Compound; Space group; Case; Method; Remark; E_surf [J/m2]; expt.
ordered TaW0.2Mo0.8(110); P4/mmm, No. 123; 9.0 Å thin film; HISS; doubtful: it includes the strain energy of another functional's geometry; 3.15; -
Mg5In(10-10); R32, No. 155; 7.9 Å thin film; PBEsol; -; 0.76; -
Pd3NiZn2(010); Cmmm, No. 65; 19.0 Å thin film; r2SCAN; doubtful; 1.49; -
La6ZnIn(100); I4/mmm, No. 139; 5.3 Å thin film; SevenNet-l3i5 (machine-learned potential); -; 0.40; -
Rh2Pd13(001); P-1, No. 2; 7.6 Å thin film; SevenNet-l3i5 (machine-learned potential); -; 1.47; -
GdPdTl(10-10); P-62m, No. 189; 20.0 Å thin film; CHGNet 0.3.0 (machine-learned potential); -; 0.54; -
Fe2Pd6Cu(100); Fmmm, No. 69; 3.9 Å thin film; EAM (force field); -; 1.71; -
YSc5P6(010); C2/m, No. 12; 11.3 Å thin film; vdW-DF; doubtful: it includes the strain energy of another functional's geometry; 1.59; -
Mg2CdS2Se(010); Cmc2_1, No. 36; 3.6 Å thin film; MACE-MPA-0 (machine-learned potential); -; 0.32; -
Cr3N2(0001); R-3c, No. 167; 9.4 Å thin film; vdW-DF-C09; doubtful: it includes the strain energy of another functional's geometry; 2.69; -
ordered CdSn0.5Ge0.5P2(100); I-4, No. 82; 5.8 Å thin film; PET-MAD-S 1.6 (machine-learned potential); -; 0.70; -
ZrMnRh2(110); Fm-3m, No. 225; 8.9 Å thin film; SevenNet-0 (machine-learned potential); -; 1.44; -
SrNi2Si(100); Pmmn, No. 59; 7.9 Å thin film; PET-OMat-S (machine-learned potential); -; 1.19; -
ordered La2S0.5Se2.5(100); Immm, No. 71; 4.3 Å thin film; HSE06; doubtful: it includes the strain energy of another functional's geometry; 0.57; -
AuZnGe; F-43m; (110) surface, 6.4 Å film; optB88-vdW; doubtful: it includes the strain energy of another functional's geometry; 1.02; -
Ta8Nb5(100); P-1, No. 2; 15.7 Å thin film; MACE-MPA-0 (machine-learned potential); -; 2.35; -
Bi(11-20); P6_3/mmc, No. 194; 10.7 Å thin film; PET-OMat-S (machine-learned potential); -; 0.27; Bi (phase not stated): mean surface energy = 0.55 J/m² (523 K)
RbMoTeO6; P312; (11-20) surface, 8.0 Å film; LDA; doubtful: it includes the strain energy of another functional's geometry; 0.51; -
Ta2S3(110); P2_1/m, No. 11; 8.6 Å thin film; r2SCAN; -; 1.46; -
Hf4In2BN(10-10); P-3m1, No. 164; 11.5 Å thin film; r2SCAN; -; 2.32; -
HfPdGa2(100); Pnma, No. 62; 9.8 Å thin film; HSE06; doubtful: it includes the strain energy of another functional's geometry; 1.86; -
Cs2Al2P2S(110); C2/m, No. 12; 11.2 Å thin film; r2SCAN; -; 0.38; -
In5P2Sb3; Immm; (010) surface, 5.8 Å film; HSE06; doubtful: it includes the strain energy of another functional's geometry; 0.27; -
AgInHfS3; Cmcm; (010) surface, 15.0 Å film; rMS-RPBEl; doubtful: it includes the strain energy of another functional's geometry; 0.25; -